Computed values

formula & space group & system & theory & remark & result \\
\hline
baddeleyite (ZrO$_2$) & - & substitutional nickel on the zirconium site, charge +2, spin 1, about C1 symmetry, nucleus: O with 1 Ni at 1.86 Å and 2 Zr at 2.11 to 2.17 Å, 2.59 Å from the atom with the most spin & HSE06 & a lower, rearranged state exists & isotropic ¹⁷O hyperfine coupling a -2.98 MHz; axial ¹⁷O hyperfine coupling b (A∥ = a + 2b) -3.19 MHz; quadrupole coupling eQVzz/h of ¹⁷O -8.12 MHz; field-gradient asymmetry η 0.13; net spin on the atom (in its Voronoi cell) 0.029 electrons; net s spin on the atom (in its PAW sphere) 0.001 electrons \\
monoclinic HfO$_2$ & P2$_1$/c & tantalum-carbon pair (Ta$_{Hf}$–C$_{O}$), charge 0, spin 1/2, on the O site with 4 Hf at a mean 2.20 Å, about C1 symmetry, nucleus: O with 3 Hf at 2.14 to 2.24 Å and 1 Ta at 2.22 Å, 2.53 Å from the atom with the most spin & HSE06 & this charge is never the stable one & isotropic ¹⁷O hyperfine coupling a -27.4 MHz; axial ¹⁷O hyperfine coupling b (A∥ = a + 2b) -9.98 MHz; quadrupole coupling eQVzz/h of ¹⁷O -1.46 MHz; field-gradient asymmetry η 0.58; net spin on the atom (in its Voronoi cell) 0.061 electrons; net s spin on the atom (in its PAW sphere) 0.003 electrons \\
MgO & Fm-3m & S on O's site, charge +3, spin 1/2, about C1 symmetry, nucleus: O with 6 Mg at 2.08 to 2.17 Å, 3.35 Å from the atom with the most spin & DD-PBE0 on HSE06 geometries & this charge is never the stable one & isotropic ¹⁷O hyperfine coupling a -1.66 MHz; axial ¹⁷O hyperfine coupling b (A∥ = a + 2b) -2.46 MHz; net spin on the atom (in its Voronoi cell) 0.013 electrons \\
monoclinic Ga$_2$O$_3$ & - & silicon-carbon pair (Si$_{Ga}$–C$_{O}$), charge 0, spin 1/2, on the Ga site with 4 O at a mean 1.84 Å and the O site with 3 Ga at a mean 1.87 Å, about C1 symmetry, nucleus: O with 3 Ga at 1.85 to 1.93 Å, 2.76 Å from the atom with the most spin & r2SCAN on HSE06 geometries & in a test radical the isotropic part was over 25% off the all-electron value & isotropic ¹⁷O hyperfine coupling a -29.4 MHz; axial ¹⁷O hyperfine coupling b (A∥ = a + 2b) -7.64 MHz \\